Calculated properties

Ti (C2/m), Hf substituting for Ti (site 1 of 2), 1 in 36 by HSE06 hybrid DFT => ΔE_sub 0.25 eV
InGa4BAs6 (No. 115), lead dopant on an indium site (Pb_In), substitution level 1/4 by HSE06 hybrid DFT => ΔE_sub 1.78 eV
scandium aluminum germanide (ScAlGe) (No. 139), lead dopant on a germanium site (Pb_Ge), substitution level 1/10 by DFT (PBEsol) => ΔE_sub 1.35 eV
bismuth indium sulfide (Bi3InS6) (No. 8), zinc dopant on a bismuth site (Zn_Bi) (site 3 of 3), substitution level 1/9 by PET-OMat-S (machine-learned potential) (remark: doubtful: it includes the strain energy of another functional's geometry) => ΔE_sub 0.25 eV